DFT results

Task: estimate the band alignment in G0W0 (on r2SCAN's bands) result for a (010)-oriented surface of AlLiSe2 (Pna2_1) (atoms: as cut).
Answer: G0W0 ionization potential 7.15 eV and EA (G0W0) 2.09 eV

Q: What does band alignment in G0W0 (on r2SCAN's bands) give for a (100)-oriented surface of AlAsO4 (I-4)?
A: The G0W0 ionization potential is 12.67 eV and the EA (G0W0) is 4.18 eV.